PBE0@PBE run on ZnSiN₂ (space group P3m1, no. 156), (112̄0) face, 6.1 Å thick finished: E_vac − E_VBM = 6.78 eV
SevenNet-0 (machine-learned potential) run on PbSnTe2 (space group R-3m) finished: heat of formation = -0.38 eV/atom
LAK run on CoSbS (space group P2₁3, no. 198), (001) face, 5.8 Å thick finished: conduction band minimum below the vacuum level = 4.39 eV
PBE+SOC run on ZrSeTe (space group P3m1, no. 156), nanosheet, N = 5 layers (remark: doubtful) finished: E_vac − E_F = 4.86 eV